First-principles data

When a C atom (bonded to O and 2 C) of intact adsorbed hexafluoroacetylacetone (enol) on hydroxylated monoclinic HfO2(001), with 7.6 bridging OH per nm² (coverage 0.95 per nm²) is calculated with r2SCAN ΔSCF on r2SCAN+rVV10 geometries (remark: not checked against measurements; at best metastable, as a reacted form is lower), the C 1s BE shift from the C site in an isolated Hhfac molecule coordinated to O and 2 C (adjacent non-hydrogen atoms at 1.31, 1.36 and 1.52 Å) is -2.52 eV, the initial-state part of the C 1s shift (relative to C bonded to O and 2 C in gaseous Hhfac, 1.31, 1.36 and 1.52 Å from its heavy neighbours) is -1.34 eV and the final-state (screening) part of the C 1s shift (relative to C bonded to O and 2 C in gaseous Hhfac, 1.31, 1.36 and 1.52 Å from its heavy neighbours) is -1.18 eV.

When a C atom (in a molecule with no bond to the surface; bonded to 3 H and C; one of 8 alike) of intact adsorbed Hf(NEt2)4 on α-Al2O3 (0001) (hydroxylated, bridging OH: 15.3 nm⁻²) (at a coverage of 0.73/nm²) is calculated with r2SCAN ΔSCF on r2SCAN+rVV10 geometries (remark: not checked against measurements), the core-level C 1s binding-energy shift (relative to C bonded to 3 H and C in gaseous Hf(NEt2)4) is -0.78 eV, the initial-state part of the C 1s shift (relative to C bonded to 3 H and C in gaseous Hf(NEt2)4) is 0.03 eV and the final-state (screening) part of the C 1s shift (relative to C bonded to 3 H and C in gaseous Hf(NEt2)4) is -0.81 eV.

We ran r2SCAN ΔSCF on r2SCAN+rVV10 geometries on a C atom (in a molecule with no bond to the surface; bonded to N and 3 C) of intact adsorbed tBuNH2 on (101) surface of α-cristobalite SiO2 with a single-silanol density of 4.9 nm⁻² (at a coverage of 0.61/nm²) (remark: not checked against measurements) and found that its core-level C 1s binding-energy shift (relative to C bonded to N and 3 C in gaseous tBuNH2) is 0.16 eV, its initial-state part of the C 1s shift (relative to C bonded to N and 3 C in gaseous tBuNH2) is 0.82 eV and its final-state (screening) part of the C 1s shift (relative to C bonded to N and 3 C in gaseous tBuNH2) is -0.66 eV.